## Rb4YbI6 in R-3c
r2SCAN+rVV10 results
enthalpy of formation: -1.74 eV atom⁻¹

## Sr3Cu4Al4 in I-43m
r²SCAN results
enthalpy of formation: -0.21 eV atom⁻¹

## trigonal Pt$_{2}$AgS$_{3}$ in P-3m1
r²SCAN results
enthalpy of formation: -0.42 eV atom⁻¹

## rhombohedral IrAc$_{2}$K$_{2}$O$_{7}$ in R-3c
r²SCAN results
enthalpy of formation: -2.33 eV atom⁻¹

## CaMg6Ga in Amm2
r²SCAN results
enthalpy of formation: -0.03 eV atom⁻¹

## RaAg2GeS4 in I-42m
r²SCAN results
enthalpy of formation: -0.91 eV atom⁻¹

## K2MgPuS4 in P2/m
r²SCAN results
enthalpy of formation: -1.70 eV atom⁻¹

## tetragonal ZnRhTi$_{2}$ in P4/mmm
r²SCAN results
enthalpy of formation: -0.50 eV atom⁻¹

## monoclinic Sn$_{5}$In$_{2}$Ca$_{4}$ in P2/m
r²SCAN results
enthalpy of formation: -0.50 eV atom⁻¹

## orthorhombic Ga$_{8}$Co$_{2}$Ce in Pbam
r²SCAN results
enthalpy of formation: -0.36 eV atom⁻¹

## monoclinic ZnCdKBr$_{5}$ in C2/c
r2SCAN+rVV10 results
enthalpy of formation: -1.26 eV atom⁻¹

## monoclinic C$_{18}$H$_{14}$BrNO in P2$_{1}$
r2SCAN+rVV10 results
enthalpy of formation: -0.05 eV atom⁻¹

## monoclinic Na$_{3}$GaH$_{2}$P$_{2}$O$_{9}$ in C2/m
r²SCAN results
enthalpy of formation: -2.17 eV atom⁻¹

## triclinic PuZn$_{2}$AgO$_{6}$ in P1
r2SCAN+U results
enthalpy of formation: -1.68 eV atom⁻¹

## tetragonal Sn$_{3}$Nb$_{4}$ in I4/mmm
r²SCAN results
enthalpy of formation: -0.15 eV atom⁻¹

## C9H25NOPbSi2 in P-1, no. 2
r2SCAN+rVV10 results
enthalpy of formation: -0.28 eV atom⁻¹

## monoclinic RuCsF$_{5}$ in C2/c
r²SCAN results
enthalpy of formation: -2.37 eV atom⁻¹

## monoclinic CuBi$_{2}$SbO$_{6}$ in P2$_{1}$/c
r²SCAN results
enthalpy of formation: -1.22 eV atom⁻¹

## tetragonal Cu$_{2}$BaAs$_{2}$ in P4/mmm
r²SCAN results
enthalpy of formation: -0.55 eV atom⁻¹

## Y4AlGe8 in Pmm2
r²SCAN results
enthalpy of formation: -0.58 eV atom⁻¹

## K3MgIr2O9 in P63/mmc
r²SCAN results
enthalpy of formation: -1.43 eV atom⁻¹

## cubic HgRbFr$_{2}$F$_{6}$ in Fm-3m
r²SCAN results
enthalpy of formation: -2.31 eV atom⁻¹

## monoclinic GaZn$_{11}$Zr in C2/m
r²SCAN results
enthalpy of formation: -0.12 eV atom⁻¹

## triclinic Zr$_{13}$Hf$_{2}$ in P-1
r²SCAN results
enthalpy of formation: 0.02 eV atom⁻¹

## K2Ba(NO2)4 in C2/m
r²SCAN results
enthalpy of formation: -1.08 eV atom⁻¹

## monoclinic C$_{22}$H$_{18}$Br$_{4}$O$_{4}$ in C2/m
r2SCAN+rVV10 results
enthalpy of formation: -0.15 eV atom⁻¹

## hexagonal Co$_{7}$W in P-6m2
r²SCAN results
enthalpy of formation: 0.16 eV atom⁻¹

## Sr2ZnSe3 in Pnma
r2SCAN+rVV10 results
enthalpy of formation: -1.83 eV atom⁻¹

## triclinic Se$_{2}$S in P1
r2SCAN+rVV10 results
enthalpy of formation: 0.06 eV atom⁻¹

## Pd5Pt2Zn in Pbam
r²SCAN results
enthalpy of formation: -0.20 eV atom⁻¹

## tetragonal Zr$_{4}$Mg$_{5}$ in I4/mmm
r²SCAN results
enthalpy of formation: 0.01 eV atom⁻¹

## rhombohedral CeNaS$_{2}$ in R-3m
r²SCAN results
enthalpy of formation: -2.09 eV atom⁻¹